Simulation summary

Calculations on trigonal manganese(II) bromide [#164] with revPBE+D3 (remark: D3 may have made this false) yield a cell length a of 3.792 Å and a cell parameter along the c axis of 6.126 Å. In experiments on MnBr2 (P-3m1), a = 3.868 Å (CdI2 type).
Calculations on inverse spinel nickel ferrite [#74] with r2SCAN0 yield a rigidity modulus μ of the isotropic aggregate of 84.4 GPa, an effective isotropic Young modulus Y of 224 GPa and a polycrystalline Poisson's ratio ν of 0.326. When NiFe2O4 (Fd-3m) is measured, the Young's modulus is 180 GPa and the Poisson's ratio is 0.327 (polycrystal, 298 K). When NiFe2O4 (trevorite, Fd-3m) is measured, the shear modulus is 71.3 GPa (ultrasonic).